Relaxed structures from a DFT study of the etch step CF3I(g) → CF3 (on 1 O and 1 Ti) + I (on 1 Ti), with the surface's Ti-O parted (CF3I breaking its C-I bond) on bare anatase TiO2(001)

They can include metastable forms and reference structures, such as a clean host or a free molecule. Learned potentials proposed many of the starting structures, and made any amorphous part.

A slab (CF3IO72Ti36), relaxed in r2SCAN+rVV10 with the first 54 atoms held:
113
Lattice="11.3252 0 0 0 11.3252 0 0 0 25" pbc="T T F"
O 3.769 2.027 6
O 7.544 2.027 6
O 11.319 2.027 6
O 3.769 5.802 6
O 7.544 5.802 6
O 11.319 5.802 6
O 3.769 9.577 6
O 7.544 9.577 6
O 11.319 9.577 6
Ti 3.769 3.681 6.552
Ti 7.544 3.681 6.552
Ti 11.319 3.681 6.552
Ti 3.769 7.456 6.552
Ti 7.544 7.456 6.552
Ti 11.319 7.456 6.552
Ti 3.769 11.231 6.552
Ti 7.544 11.231 6.552
Ti 11.319 11.231 6.552
O 1.882 0.134 6.915
O 5.657 0.134 6.915
O 9.432 0.134 6.915
O 1.882 3.909 6.915
O 5.657 3.909 6.915
O 9.432 3.909 6.915
O 1.882 7.684 6.915
O 5.657 7.684 6.915
O 9.432 7.684 6.915
O 3.769 3.637 8.476
O 7.544 3.637 8.476
O 11.319 3.637 8.476
O 3.769 7.412 8.476
O 7.544 7.412 8.476
O 11.319 7.412 8.476
O 3.769 11.187 8.476
O 7.544 11.187 8.476
O 11.319 11.187 8.476
Ti 1.881 3.761 8.87
Ti 5.657 3.761 8.87
Ti 9.432 3.761 8.87
Ti 1.881 7.536 8.87
Ti 5.657 7.536 8.87
Ti 9.432 7.536 8.87
Ti 1.881 11.311 8.87
Ti 5.657 11.311 8.87
Ti 9.432 11.311 8.87
O 1.881 1.839 9.29
O 5.657 1.839 9.29
O 9.432 1.839 9.29
O 1.881 5.614 9.29
O 5.657 5.614 9.29
O 9.432 5.614 9.29
O 1.881 9.389 9.29
O 5.657 9.389 9.29
O 9.432 9.389 9.29
O 1.894 7.508 10.849
O 9.425 7.507 10.849
O 1.823 3.719 10.868
O 5.66 3.718 10.856
O 9.495 3.719 10.868
O 5.659 7.501 10.86
O 1.926 11.275 10.852
O 5.659 11.289 10.859
O 9.392 11.275 10.852
Ti 1.87 1.871 11.263
Ti 5.659 1.878 11.29
Ti 9.448 1.874 11.263
Ti 1.842 5.647 11.295
Ti 5.659 5.648 11.281
Ti 9.476 5.649 11.296
Ti 1.905 9.41 11.259
Ti 5.659 9.427 11.272
Ti 9.414 9.412 11.26
O 11.322 9.314 11.647
O 11.322 1.611 11.652
O 3.75 1.788 11.693
O 7.569 1.787 11.693
O 3.771 5.492 11.668
O 7.547 5.492 11.668
O 11.322 5.595 11.694
O 3.783 9.297 11.667
O 7.536 9.296 11.667
O 5.659 2.021 13.242
O 5.659 5.801 13.239
O 1.904 5.905 13.211
O 9.414 5.906 13.211
O 1.889 9.557 13.208
O 5.659 9.627 13.231
O 9.429 9.557 13.209
O 1.805 2.029 13.261
O 9.513 2.029 13.261
Ti 11.322 1.534 13.586
Ti 3.756 1.838 13.607
Ti 7.562 1.838 13.607
Ti 3.76 5.578 13.577
Ti 7.558 5.578 13.577
Ti 3.779 9.365 13.597
Ti 7.539 9.365 13.597
Ti 11.322 9.412 13.553
Ti 11.322 6.018 13.732
O 3.734 3.912 14.129
O 7.584 3.913 14.129
O 3.799 7.723 14.144
O 7.519 7.724 14.145
O 3.738 0.187 14.155
O 7.58 0.186 14.155
O 11.322 11.241 14.193
O 11.322 7.828 14.34
O 11.321 4.823 14.9
I 11.319 2.726 16.233
F 1.074 0.066 17
F 10.236 0.065 16.994
C 11.317 0.788 17.292
F 11.313 1.018 18.61

A slab (CF3IO72Ti36), relaxed in r2SCAN+rVV10 with the first 54 atoms held:
113
Lattice="11.3252 0 0 0 11.3252 0 0 0 25" pbc="T T F"
O 3.769 2.027 6
O 7.544 2.027 6
O 11.319 2.027 6
O 3.769 5.802 6
O 7.544 5.802 6
O 11.319 5.802 6
O 3.769 9.577 6
O 7.544 9.577 6
O 11.319 9.577 6
Ti 3.769 3.681 6.552
Ti 7.544 3.681 6.552
Ti 11.319 3.681 6.552
Ti 3.769 7.456 6.552
Ti 7.544 7.456 6.552
Ti 11.319 7.456 6.552
Ti 3.769 11.231 6.552
Ti 7.544 11.231 6.552
Ti 11.319 11.231 6.552
O 1.882 0.134 6.915
O 5.657 0.134 6.915
O 9.432 0.134 6.915
O 1.882 3.909 6.915
O 5.657 3.909 6.915
O 9.432 3.909 6.915
O 1.882 7.684 6.915
O 5.657 7.684 6.915
O 9.432 7.684 6.915
O 3.769 3.637 8.476
O 7.544 3.637 8.476
O 11.319 3.637 8.476
O 3.769 7.412 8.476
O 7.544 7.412 8.476
O 11.319 7.412 8.476
O 3.769 11.187 8.476
O 7.544 11.187 8.476
O 11.319 11.187 8.476
Ti 1.881 3.761 8.87
Ti 5.657 3.761 8.87
Ti 9.432 3.761 8.87
Ti 1.881 7.536 8.87
Ti 5.657 7.536 8.87
Ti 9.432 7.536 8.87
Ti 1.881 11.311 8.87
Ti 5.657 11.311 8.87
Ti 9.432 11.311 8.87
O 1.881 1.839 9.29
O 5.657 1.839 9.29
O 9.432 1.839 9.29
O 1.881 5.614 9.29
O 5.657 5.614 9.29
O 9.432 5.614 9.29
O 1.881 9.389 9.29
O 5.657 9.389 9.29
O 9.432 9.389 9.29
O 1.908 7.508 10.849
O 9.439 7.508 10.848
O 1.838 3.719 10.869
O 5.674 3.719 10.856
O 9.509 3.719 10.868
O 5.674 7.501 10.86
O 1.94 11.275 10.851
O 5.675 11.289 10.86
O 9.406 11.275 10.852
Ti 1.884 1.872 11.264
Ti 5.673 1.878 11.29
Ti 9.462 1.873 11.263
Ti 1.854 5.647 11.296
Ti 5.671 5.647 11.281
Ti 9.489 5.648 11.295
Ti 1.917 9.411 11.26
Ti 5.672 9.427 11.273
Ti 9.425 9.411 11.26
O 0.01 9.314 11.647
O 0.009 1.611 11.651
O 3.764 1.787 11.691
O 7.584 1.788 11.694
O 3.784 5.492 11.668
O 7.56 5.492 11.668
O 0.009 5.595 11.693
O 3.796 9.297 11.668
O 7.549 9.296 11.668
O 5.672 2.021 13.241
O 5.672 5.801 13.239
O 1.916 5.903 13.212
O 9.426 5.906 13.21
O 1.901 9.558 13.209
O 5.672 9.627 13.232
O 9.442 9.557 13.209
O 1.819 2.027 13.258
O 9.528 2.031 13.265
Ti 0.009 1.534 13.585
Ti 3.769 1.837 13.606
Ti 7.576 1.84 13.607
Ti 3.773 5.578 13.578
Ti 7.57 5.578 13.577
Ti 0.009 9.411 13.554
Ti 3.792 9.365 13.598
Ti 7.552 9.365 13.599
Ti 0.008 6.016 13.732
O 3.747 3.912 14.13
O 7.596 3.912 14.129
O 3.81 7.724 14.146
O 7.532 7.723 14.146
O 3.751 0.186 14.156
O 7.594 0.189 14.155
O 0.006 11.241 14.192
O 0.009 7.826 14.339
O 0.004 4.821 14.898
I 0.065 2.722 16.231
F 1.223 0.079 16.931
F 10.388 0.043 17.048
C 0.146 0.783 17.286
F 0.214 1.012 18.602

A slab (CF3IO72Ti36), relaxed in r2SCAN+rVV10 with the first 54 atoms held:
113
Lattice="11.3252 0 0 0 11.3252 0 0 0 25" pbc="T T F"
O 3.769 2.027 6
O 7.544 2.027 6
O 11.319 2.027 6
O 3.769 5.802 6
O 7.544 5.802 6
O 11.319 5.802 6
O 3.769 9.577 6
O 7.544 9.577 6
O 11.319 9.577 6
Ti 3.769 3.681 6.552
Ti 7.544 3.681 6.552
Ti 11.319 3.681 6.552
Ti 3.769 7.456 6.552
Ti 7.544 7.456 6.552
Ti 11.319 7.456 6.552
Ti 3.769 11.231 6.552
Ti 7.544 11.231 6.552
Ti 11.319 11.231 6.552
O 1.882 0.134 6.915
O 5.657 0.134 6.915
O 9.432 0.134 6.915
O 1.882 3.909 6.915
O 5.657 3.909 6.915
O 9.432 3.909 6.915
O 1.882 7.684 6.915
O 5.657 7.684 6.915
O 9.432 7.684 6.915
O 3.769 3.637 8.476
O 7.544 3.637 8.476
O 11.319 3.637 8.476
O 3.769 7.412 8.476
O 7.544 7.412 8.476
O 11.319 7.412 8.476
O 3.769 11.187 8.476
O 7.544 11.187 8.476
O 11.319 11.187 8.476
Ti 1.881 3.761 8.87
Ti 5.657 3.761 8.87
Ti 9.432 3.761 8.87
Ti 1.881 7.536 8.87
Ti 5.657 7.536 8.87
Ti 9.432 7.536 8.87
Ti 1.881 11.311 8.87
Ti 5.657 11.311 8.87
Ti 9.432 11.311 8.87
O 1.881 1.839 9.29
O 5.657 1.839 9.29
O 9.432 1.839 9.29
O 1.881 5.614 9.29
O 5.657 5.614 9.29
O 9.432 5.614 9.29
O 1.881 9.389 9.29
O 5.657 9.389 9.29
O 9.432 9.389 9.29
O 1.891 7.508 10.849
O 9.423 7.509 10.848
O 1.821 3.72 10.868
O 5.659 3.719 10.856
O 9.492 3.719 10.869
O 5.656 7.502 10.86
O 1.923 11.275 10.852
O 5.659 11.29 10.86
O 9.39 11.275 10.852
Ti 1.87 1.871 11.265
Ti 5.658 1.879 11.29
Ti 9.448 1.873 11.263
Ti 1.839 5.645 11.295
Ti 5.657 5.648 11.281
Ti 9.473 5.649 11.295
Ti 1.903 9.409 11.259
Ti 5.657 9.427 11.272
Ti 9.411 9.412 11.259
O 11.319 9.313 11.648
O 11.318 1.612 11.654
O 3.75 1.788 11.69
O 7.57 1.787 11.694
O 3.769 5.493 11.669
O 7.544 5.495 11.667
O 11.319 5.595 11.695
O 3.78 9.298 11.667
O 7.533 9.297 11.668
O 5.658 2.024 13.241
O 5.656 5.803 13.238
O 1.901 5.904 13.212
O 9.41 5.909 13.209
O 1.886 9.559 13.208
O 5.656 9.627 13.231
O 9.427 9.56 13.209
O 1.806 2.028 13.255
O 9.513 2.031 13.27
Ti 11.319 1.536 13.588
Ti 3.755 1.84 13.606
Ti 7.56 1.838 13.606
Ti 3.757 5.579 13.577
Ti 7.554 5.581 13.577
Ti 3.776 9.367 13.597
Ti 7.536 9.367 13.597
Ti 11.319 9.414 13.554
Ti 11.317 6.018 13.731
O 3.734 3.913 14.129
O 7.58 3.916 14.128
O 3.793 7.725 14.143
O 7.517 7.726 14.146
O 3.737 0.189 14.153
O 7.576 0.186 14.154
O 11.321 11.243 14.194
O 11.32 7.828 14.337
O 11.311 4.822 14.896
I 0.091 2.734 16.235
F 1.338 0.137 16.942
F 10.507 0.021 17.06
C 0.236 0.801 17.296
F 0.294 1.034 18.611
